Calculated properties

1. Cs2 I6 Rb3 Tl1 (C2/m): r2SCAN+rVV10 computed minimum direct band gap with spin-orbit coupling 3.49 eV
2. KTlPdBr4 (Pmmm): r2SCAN+rVV10 computed minimum direct band gap with spin-orbit coupling 1.17 eV
3. Ca3 O14 Si4 Sn2 (C2/c): r²SCAN computed minimum direct band gap with spin-orbit coupling 3.62 eV
4. Ag1 Ge1 O5 Sb1 (C2/c): r²SCAN computed minimum direct band gap with spin-orbit coupling 0.89 eV
5. I8 Tl2 Zr1 (C2/m): r2SCAN+rVV10 computed minimum direct band gap with spin-orbit coupling 0.90 eV
6. Ca1 I4 Li1 Rb1 (P21/m): r2SCAN+rVV10 computed minimum direct band gap with spin-orbit coupling 3.88 eV
7. cubic BaHfS3: r2SCAN+rVV10 computed minimum direct band gap with spin-orbit coupling 1.23 eV
8. Cs1 O12 Sb3 Zn4 (R3): r²SCAN computed minimum direct band gap with spin-orbit coupling 2.54 eV
9. Na2 O12 Te4 W1 (C2/c): r²SCAN computed minimum direct band gap with spin-orbit coupling 3.37 eV
10. Cd1 Cl6 Na2 Sn1 (R3): r2SCAN+rVV10 computed minimum direct band gap with spin-orbit coupling 3.42 eV
11. C18H9Cl3FeI2 (P-1): r2SCAN+rVV10 computed minimum direct band gap with spin-orbit coupling 1.99 eV
12. Rb1 S3 Sn1 (P-1): r2SCAN+rVV10 computed minimum direct band gap with spin-orbit coupling 2.07 eV
13. Ag1 O8 W2 Y1 (P2/c): r²SCAN computed minimum direct band gap with spin-orbit coupling 2.34 eV
14. P5 Re2 (P-1): r²SCAN computed minimum direct band gap with spin-orbit coupling 0.61 eV
15. Ba1 Mg1 Sn1 Te3 (P21/m): r2SCAN+rVV10 computed minimum direct band gap with spin-orbit coupling 1.77 eV
16. Au1 Cs1 H3 Rb1 (P63/mmc): r²SCAN computed minimum direct band gap with spin-orbit coupling 2.64 eV
17. Ca1 F9 Pb2 Rb3 (P-3m1): r²SCAN computed minimum direct band gap with spin-orbit coupling 3.72 eV
18. Br4 K2 Na1 Tl1 (P2/m): r2SCAN+rVV10 computed minimum direct band gap with spin-orbit coupling 3.80 eV
19. Cs1 I6 Rb2 Sb1 (R3): r2SCAN+rVV10 computed minimum direct band gap with spin-orbit coupling 2.61 eV
20. Mg4 O1 Sb2 (I4/mmm): r²SCAN computed minimum direct band gap with spin-orbit coupling 1.12 eV
21. Br3 Cl1 Hg1 Rb2 (Immm): r2SCAN+rVV10 computed minimum direct band gap with spin-orbit coupling 2.25 eV
22. C7H5Br2O2Re (P21/m): r2SCAN+rVV10 computed minimum direct band gap with spin-orbit coupling 2.07 eV
23. Bi2 O6 Zn1 (P-31m): r²SCAN computed minimum direct band gap with spin-orbit coupling 0.25 eV; vs experiment: Bi2 O6 Zn1 (P42/mnm): optical gap = 1.53 eV (diffuse reflectance)
24. Br2 I2 Rb6 Se1 (C2/m): r2SCAN+rVV10 computed minimum direct band gap with spin-orbit coupling 1.86 eV
25. Ca2ZnSb2 (P21/c): r2SCAN+rVV10 computed minimum direct band gap with spin-orbit coupling 0.38 eV
26. B1 K3 O13 Sb4 (P-1): r²SCAN computed minimum direct band gap with spin-orbit coupling 2.99 eV
27. Ag2 Br2 I1 Tl1 (P21/m): r2SCAN+rVV10 computed minimum direct band gap with spin-orbit coupling 2.55 eV
28. Tl3HCl4 (Pmn21): r2SCAN+rVV10 computed minimum direct band gap with spin-orbit coupling 3.12 eV
29. Au2 O4 Sr1 (I41/a): r²SCAN computed minimum direct band gap with spin-orbit coupling 1.84 eV
30. Ag1 Bi3 Te5 (C2/m): r2SCAN+rVV10 computed minimum direct band gap with spin-orbit coupling 0.11 eV
31. InTeI (P21/c): r2SCAN+rVV10 computed minimum direct band gap with spin-orbit coupling 1.69 eV
32. Cs6 O6 Po1 (R-3): r²SCAN computed minimum direct band gap with spin-orbit coupling 1.80 eV